DFT results

Within transition-state theory on r²SCAN+rVV10 (no better than guessing on published processes), the initial uptake of MoCl5 after the inhibitor p-toluidine (100 Pa; a layer with a one-molecule gap in each cell wherever it stays) on clean W(110) vs. a-Si₃N₄, σ(NH₂) = 4.3 nm⁻², σ(NH) = 4.3 nm⁻² (precursor at 10 Pa) (remark: this method missed its lab check on sticking probabilities; first steps on ideal surfaces, not a film's selectivity; one patch of a glass that a learned potential made; the slab has a lower form; this approach missed its lab check on selectivity; uptake on Si3N4 may be too high; uptake on W(110) may be too high) is found to have a log10 of the uptake rate on W(110) over that on Si3N4 (250 °C) of 0.0, a log10 of the uptake rate on W(110) over that on Si3N4 (400 °C) of 0.1 and a log10 of the uptake rate on W(110) over that on Si3N4 (550 °C) of 0.5.